iron monoaluminide (FeAl) (P2_1/m, monoclinic) was studied in r²SCAN, where its charge-current spin polarization P_j (majority spin positive) equals 0.00 %, its smallest principal value of the plasma frequency tensor equals 2.01 eV, its maximum directional plasma frequency ω_p,max equals 3.55 eV, its ρλ figure of merit equals 17.9 10⁻¹⁶ Ω m², its ρ × λ (best axis) equals 11.9 10⁻¹⁶ Ω m² and its ρλ figure of merit along the least favorable axis equals 32.2 10⁻¹⁶ Ω m².
Within r²SCAN, triiron silicide (Fe3Si) (Pm-3m, cubic) is found to have a density ρ of 6.98 g cm⁻³, a ΔE vs. competing phases of 14 meV/atom, an E_coh of 4.87 eV atom⁻¹ and an electronic density of states at the Fermi level N(E_F) of 0.48 per eV per atom. Measurements on Fe3Si (D0_3, Fm-3m) find a density of 7.25 g/cm³ (from lattice parameters).
Within r²SCAN, Ba2BiNbO6 (1 1 0) (Cmc2_1, orthorhombic) is found to have a specific surface energy of 0.52 J/m2.
Within r2SCAN+rVV10, Ba2Y9B12 (P321, trigonal) (remark: the magnetic order is undecided) is found to have a highest magnetic moment on any atom of 0.21 μB, a μ_0M_s of 0.08 T and an absolute spin polarisation at the Fermi level of 6 %.
Within r²SCAN, TlBe31PTe31 (Cm, monoclinic) is found to have a total magnetic moment per atom of 0.00 μB/atom.
Within HSE, NdHfSbO6 (P312, trigonal) (remark: 4f moments left out) is found to have a total magnetic moment per atom of 0.00 μB/atom.
Y4C3 (I-43d, cubic) was studied in r²SCAN, where its density ρ equals 5.32 g cm⁻³, its ΔE vs. competing phases equals 52 meV/atom and its E_coh equals 6.01 eV atom⁻¹.
Within DD-RSH-CAM with spin-orbit coupling, Ag2CdGeSeS3 (Pc, monoclinic) is found to have an offset of the lowest direct gap above the band gap calculated with DD-RSH-CAM of 0.00 eV.
Ti3Sn4OsO16 (Pmmm) was studied in r2SCAN+rVV10, where its highest magnetic moment on any atom equals 0.94 μB, its μ_0M_s equals 0.00 T and its energy advantage of parallel spin alignment over the best alternative arrangement equals -84 meV per magnetic atom.
Within r²SCAN, Be2TiN2 (P6_3/mmc, hexagonal) is found to have a compression modulus of 246 GPa.
LiBe2BO4 (Pnma) was studied in r²SCAN, where its cell volume per atom equals 7.0 A^3/atom.
Within r²SCAN, Co8Ge (Pmmn, orthorhombic) is found to have a shear modulus of 81 GPa and a Young's modulus of 211 GPa.